First-principles data

RPBE run on clean distorted cubic TaN(100) surface with an adsorbed Zn_3 cluster, no chemical reaction with the support (remark: the same calculation in r2SCAN+rVV10 missed its lab check; a soft, vacancy-free slab, unlike the real crystal) finished: energy of the heaped or upright form relative to the flat-lying form = 0.28 eV